Calculated properties

Crystal	Symmetry	Case	Functional	Work function φ [eV]	experimental value
WC-type NbN	P-6m2	(11-20) surface, 4.4 Å film	DFT (PBE)	3.77	NbN (phase not stated): work function 3.92 eV